{"formula": "K2Cu2Te5", "sg": "Cmcm", "xc": "r2SCAN+rVV10", "product of resistivity and electron mean free path along the least favourable axis [×10⁻¹⁶ Ω m²]": 729}
{"formula": "tetragonal IrLaBN", "sg": "P4/nmm", "xc": "r2SCAN", "product of resistivity and electron mean free path along the least favourable axis [×10⁻¹⁶ Ω m²]": 31.8}
{"formula": "rhombohedral RhNi₃Se₆", "sg": "R3", "xc": "r2SCAN", "product of resistivity and electron mean free path along the least favourable axis [×10⁻¹⁶ Ω m²]": 78.1}
{"formula": "monoclinic RhCoSr₂O₆", "sg": "C2/m", "xc": "r2SCAN+U", "product of resistivity and electron mean free path along the least favourable axis [×10⁻¹⁶ Ω m²]": 47.9, "spin polarization of the current [%]": -100}
{"formula": "tetragonal Ga₃Au₅Ca₂", "sg": "P4̄m2", "xc": "r2SCAN", "product of resistivity and electron mean free path along the least favourable axis [×10⁻¹⁶ Ω m²]": 35.2}
{"formula": "Li8HgGa2", "sg": "R-3m", "xc": "r2SCAN", "product of resistivity and electron mean free path along the least favourable axis [×10⁻¹⁶ Ω m²]": 12.4}
{"formula": "Fe5Co3", "sg": "P4/mmm", "xc": "r2SCAN", "product of resistivity and electron mean free path along the least favourable axis [×10⁻¹⁶ Ω m²]": 12.1, "spin polarization of the current [%]": 78}
{"formula": "monoclinic ZnRhMn", "sg": "Cm", "xc": "r2SCAN", "product of resistivity and electron mean free path along the least favourable axis [×10⁻¹⁶ Ω m²]": 39.4}
{"formula": "tetragonal GaSc₅Ge₂", "sg": "I4/mcm", "xc": "r2SCAN", "product of resistivity and electron mean free path along the least favourable axis [×10⁻¹⁶ Ω m²]": 43.8}
{"formula": "HfZrBiAs", "sg": "P-3m1", "xc": "r2SCAN", "product of resistivity and electron mean free path along the least favourable axis [×10⁻¹⁶ Ω m²]": 58.5}
{"formula": "hexagonal Ru₃Sc₃Ge₂B", "sg": "P6̄2m", "xc": "r2SCAN", "product of resistivity and electron mean free path along the least favourable axis [×10⁻¹⁶ Ω m²]": 43.3}
{"formula": "orthorhombic Ga₂Ag₅Sr", "sg": "Immm", "xc": "r2SCAN", "product of resistivity and electron mean free path along the least favourable axis [×10⁻¹⁶ Ω m²]": 18.6}